Computed values

The (11-20) surface of Ac2S2Te in P-3m1 (4.8 Å film) was studied in r²SCAN, where its electron affinity χ equals 2.40 eV.